We ran r²SCAN+rVV10 on AuTeBr (P2_1/c, #14) and found that its nearest neighbours (Au–Br) is 2.53 Å and its nearest neighbours (Au–Te) is 2.63 Å.

We ran r²SCAN on Cu2KH3P2O8F2 (C2/m, #12) and found that its nearest neighbours (H–O) is 0.97 Å, its nearest neighbours (P–O) is 1.50 Å, its nearest neighbours (P–F) is 1.61 Å, its nearest neighbours (Cu–O) is 1.94 Å and its nearest neighbours (K–O) is 2.75 Å.

When In3PdRhTi3 (P-6, #174) is calculated with r²SCAN, the nearest neighbours (Ti–Rh) is 2.61 Å, the nearest neighbours (Ti–Pd) is 2.77 Å and the nearest neighbours (Pd–In) is 2.81 Å.

We ran r²SCAN+rVV10 on Np2MnRb2S6 (C2/m, #12) and found that its nearest neighbours (Mn–S) is 2.63 Å, its nearest neighbours (Np–S) is 2.70 Å and its nearest neighbours (Rb–S) is 3.30 Å.

We ran r²SCAN+rVV10 on C7H5I2O2Re (C2/m, #12) and found that its nearest neighbours (H–C) is 1.08 Å, its nearest neighbours (C–O) is 1.15 Å, its nearest neighbours (Re–C) is 1.93 Å and its nearest neighbours (Re–I) is 2.79 Å.

We ran r²SCAN on Zn9Au2Sr (I4_1/amd, #141) and found that its nearest neighbours (Zn–Zn) is 2.62 Å, its nearest neighbours (Au–Zn) is 2.63 Å and its nearest neighbours (Sr–Zn) is 3.35 Å.

We ran r²SCAN+rVV10 on PtN4H6O4 (C2/m, #12) and found that its nearest neighbours (N–H) is 1.02 Å, its nearest neighbours (O–N) is 1.24 Å and its nearest neighbours (Pt–N) is 2.01 Å.

When Cs3U2NpSe9 (P-3m1) is calculated with r²SCAN+rVV10, the nearest neighbours (U–Se) is 2.70 Å, the nearest neighbours (Np–Se) is 2.77 Å and the nearest neighbours (Cs–Se) is 3.86 Å.

When Zn2(HPO3)2·5H2O (P-1, #2) is calculated with r²SCAN, the nearest neighbours (H–O) is 0.97 Å, the nearest neighbours (H–P) is 1.40 Å, the nearest neighbours (P–O) is 1.50 Å and the nearest neighbours (Zn–O) is 1.95 Å.

When In2Pt4Y3 (C2/m, #12) is calculated with r²SCAN, the nearest neighbours (Pt–Pt) is 2.69 Å, the nearest neighbours (Pt–In) is 2.73 Å and the nearest neighbours (Y–Pt) is 2.84 Å.

We ran r²SCAN on BiPdTi4 (C2/m, #12) and found that its nearest neighbours (Ti–Pd) is 2.73 Å and its nearest neighbours (Ti–Bi) is 2.93 Å.

We ran r²SCAN+rVV10 on NpGaBr4 (Imma, #74) and found that its nearest neighbours (Np–Br) is 2.84 Å and its nearest neighbours (Ga–Br) is 3.06 Å.

We ran r²SCAN+U on NiNdO2 (P4/mmm, #123) and found that its nearest neighbours (Ni–O) is 1.97 Å and its nearest neighbours (Nd–O) is 2.56 Å.

When RbK2C2O6 (R-3m, #166) is calculated with r²SCAN, the nearest neighbours (C–O) is 1.28 Å, the nearest neighbours (K–O) is 2.85 Å and the nearest neighbours (Rb–O) is 2.85 Å.

We ran r²SCAN on ZnTl2K2F6 (C2/m, #12) and found that its nearest neighbours (Zn–F) is 2.02 Å, its nearest neighbours (Tl–F) is 2.59 Å and its nearest neighbours (K–F) is 2.60 Å.

We ran r²SCAN on AlCr8Ta3 (P3m1, #156) and found that its nearest neighbours (Cr–Cr) is 2.36 Å, its nearest neighbours (Ta–Cr) is 2.80 Å and its nearest neighbours (Cr–Al) is 2.83 Å.

When MgAgTlSe2 (Cmme, #67) is calculated with r²SCAN+rVV10, the nearest neighbours (Ag–Se) is 2.47 Å, the nearest neighbours (Mg–Se) is 2.59 Å and the nearest neighbours (Tl–Se) is 3.41 Å.

When GaZnKCl4 (P2_1/m, #11) is calculated with r²SCAN+rVV10, the nearest neighbours (Zn–Cl) is 2.24 Å, the nearest neighbours (Ga–Cl) is 2.85 Å and the nearest neighbours (K–Cl) is 3.09 Å.

We ran r²SCAN on CrW4Nb (P4/mmm, #123) and found that its nearest neighbours (W–Cr) is 2.67 Å, its nearest neighbours (W–W) is 2.72 Å and its nearest neighbours (Nb–W) is 2.77 Å.

We ran r²SCAN+U on Re3FeLa5O16 (P-1, #2) and found that its nearest neighbours (Re–O) is 1.90 Å, its nearest neighbours (Fe–O) is 2.05 Å and its nearest neighbours (La–O) is 2.40 Å.

We ran r²SCAN+rVV10 on La4AsP2O (Cmcm, #63) and found that its nearest neighbours (La–O) is 2.36 Å, its nearest neighbours (La–P) is 2.94 Å and its nearest neighbours (La–As) is 3.19 Å.

We ran r²SCAN+U on HfMnSr2O6 (P4/mmm, #123) and found that its nearest neighbours (Mn–O) is 1.85 Å, its nearest neighbours (Hf–O) is 2.00 Å and its nearest neighbours (Sr–O) is 2.72 Å.

When Pd2HfSc (P4/mmm, #123) is calculated with r²SCAN, the nearest neighbours (Hf–Pd) is 2.86 Å and the nearest neighbours (Sc–Pd) is 2.86 Å.

We ran r²SCAN on Ga3Ge (Fm-3m) and found that its nearest neighbours (Ga–Ga) is 2.88 Å and its nearest neighbours (Ga–Ge) is 2.88 Å.